Simulation summary

Ru(0001) surface (R-3m, rhombohedral), film 17.1 angstroms in thickness by HSE06 → calculated band gap 0.00 eV [observed: bulk Ru (hexagonal, P63/mmc): band gap 0 eV (a metal, no gap)]
Ti2CuSn (P4/mmm), Pd substituting for Cu, 1 in 8 by r2SCAN+SOC (remark: doubtful: it includes the strain energy of another functional's geometry) → substitution energy -0.83 eV
NiAs-type MgTe (P63/mmc), (11-20) surface, 6.3 Å film by HSE06 → mean distance to the nearest neighbour 2.796 Å, distance between the film's outermost nuclei 4.682 Å, shortest distance between two atoms 2.785 Å
V4W5(010) surface (C2/m, monoclinic), film 6.5 angstroms in thickness by r²SCAN → calculated band gap 0.00 eV
AgCuAl2S4(100) surface (I-42m, tetragonal), film 5.3 angstroms in thickness by r²SCAN → calculated band gap 1.14 eV
Rb3CrH6 (Fm-3m, cubic), Cs_Rb (12-fold site), 1 in every 12 substituted by r²SCAN → net spin moment of the cell 12 μB, largest spin moment on one atom 2.341 μB
Ti2VSi3(010) surface (Amm2, orthorhombic), film 3.7 angstroms in thickness by r²SCAN (remark: doubtful) → density of states within about 0.2 eV of the Fermi level 0.523 states/eV per atom, spin polarisation near the Fermi level -20.60 %, largest spin moment on one atom 1.509 μB
NbCuTe2(001) surface (P21/m, monoclinic), film 20.6 angstroms in thickness by HISS (remark: doubtful: it includes the strain energy of another functional's geometry) → surface energy 0.46 J/m²